Computed values

formula, symmetry, method, bulk modulus [GPa]
SnZn2Se4, #121, r2SCAN meta-GGA, 37